{"formula": "NaAg3Al2B2S8", "sg": "C2", "xc": "MACE-MPA-0 (machine-learned potential)", "remark": "doubtful: the cell and its end members may not have kept one structure", "energy of mixing from Ag2AlBS4 and Na2AlBS4 in the I-4 structure [meV/atom]": 8.368}